formula & space group & case & method & remark & result & experimental value \\
\hline
cubic calcium zirconium hexafluoride (001) surface & Fm-3m, no. 225 & 8.5 Å slab & HISS & - & ionization potential (IP) 12.24 eV & - \\
Hf5NbRu6 & Immm & (001) surface, 20.3 Å film & DFT-HSE06 & - & theoretical band gap Eg 0.00 eV & - \\
tetragonal Fe3Co2Ni3 & P4mm, no. 99 & - & DFT-PBEsol & - & lattice constant a 2.438 angstrom; c lattice constant 14.37 angstrom; density 8.966 g/cm3; mean nearest-neighbour (NN) spacing 2.436 angstrom; shortest interatomic contact 2.430 angstrom & - \\
Ti2Ni3Cu3 & R32 & (10-10) surface, 9.8 Å film & DFT (LDA) & doubtful: it includes the strain energy of another functional's geometry & specific surface energy 2.74 J/m^2 & - \\
orthorhombic LiHTe (110) surface & Pmc2_1, no. 26 & 11.2 Å slab & r2SCAN+D4 & doubtful: it includes the strain energy of another functional's geometry & specific surface energy 0.21 J/m^2 & - \\
rock-salt neptunium mononitride & - & - & DFT-PBEsol & - & lattice constant a 4.796 angstrom; density 15.12 g/cm3; mean nearest-neighbour (NN) spacing 2.398 angstrom; shortest interatomic contact 2.398 angstrom & a = 4.899 Å (B1), density 14.1 g/cm³ (NaCl type) \\
tetragonal ZrRh5Al4 & P4/mmm, no. 123 & - & SevenNet-0 (machine-learned potential) & - & heat of formation -1.03 eV per atom & - \\
orthorhombic Ni5AsTe2 & Fmmm, no. 69 & - & PBEsol+DMFT & - & largest long-lived d-shell local moment in the paramagnetic state 0.092 μ_B; largest instantaneous d-shell magnetic moment 0.991 μ_B; quasi-particle mass in units of the bare band mass 1.390 & - \\
monazite lanthanum chromate(V) & - & - & HSE12 & - & theoretical electronic gap between occupied and empty levels 3.005 eV; largest atomic spin magnetic moment 0.831 μ_B & - \\
monoclinic SrAgCrSe3 & P2_1/m, no. 11 & neutral chromium vacancy, 24-atom supercell & DFT-r2SCAN & - & average outward displacement of the defect's nearest neighbors 0.241 angstrom; maximum change in position of a host atom 1.094 angstrom & - \\
cubic thallium(I) astatide (TlAt) & Fm-3m, no. 225 & (001) facet, 14.0 Å slab & PBEsol+SOC & - & ionization potential (IP) 4.59 eV & - \\
orthorhombic ZnHg3Te4 & Pmn2_1, no. 31 & - & DFT-r2SCAN & - & density 7.263 g/cm3; mean nearest-neighbour (NN) spacing 2.723 angstrom; lattice constant a 9.113 angstrom; lattice constant b 7.882 angstrom; c lattice constant 7.496 angstrom; mean Zn–neighbor distance (4 nearest neighbors) 2.655 angstrom & - \\
orthorhombic Mo2SSe3 & Pmc2_1, no. 26 & - & HISS & - & theoretical lowest direct band-gap energy E_dir 1.841 eV & - \\
tetragonal Mg2In9Sn & P4/mmm, no. 123 & - & DFT-r2SCAN & - & near-Fermi-level density of states (DOS, window half-width ≈ 0.4 eV) 0.407 states/eV per atom & - \\
ScPt2Si & Cmcm & (010) surface, 14.6 Å film & vdW-DF-cx & doubtful: it includes the strain energy of another functional's geometry & specific surface energy 2.33 J/m^2 & - \\
trigonal Mg2HgZnTe4 (11-20) surface & P3m1, no. 156 & 6.7 Å slab & AM05 & - & ionization potential (IP) 5.35 eV & - \\
orthorhombic Mg2Sc2Ni & Fmmm, no. 69 & - & SevenNet-l3i5 (machine-learned potential) & - & volume per atom 20.2 Å^3/atom & - \\
rhombohedral Co3Sn2S2 & R-3m, no. 166 & neutral tin vacancy (6-fold site), vs. pure elements, 28 atoms/cell & DFT-PBEsol & - & defect formation enthalpy ΔHf 2.03 eV & - \\
TaNO & C2/m & (001) surface, 6.4 Å film & DFT-r2SCAN & - & ionization potential (IP) 6.25 eV & - \\
rhombohedral Sb4SiSe2S6 & R3m, no. 160 & - & DFT-r2SCAN & doubtful & electron effective mass 0.31 m₀ & - \\
orthorhombic RhCo5Ni2 (100) surface & Pmmn, no. 59 & 4.0 Å slab & DFT-PBEsol & - & mean nearest-neighbour (NN) spacing 2.382 angstrom; separation of the film's two opposite outermost atomic planes 2.249 angstrom; shortest interatomic contact 2.353 angstrom & - \\
trigonal BaMgAsH & P3m1, no. 156 & - & DFT-HSE06 & - & heat of formation -0.94 eV per atom & - \\
PtSeTe & P3m1 & - & DFT (LDA) & - & near-Fermi-level density of states (DOS, window half-width ≈ 0.2 eV) 0.341 states/eV per atom; average electron speed at the Fermi level 5.307 10⁵ m/s & - \\
SnGe3 & R3m & (11-20) surface, 4.2 Å film, hydrogen-capped & DFT (LDA) & - & ionization potential (IP) 4.97 eV & - \\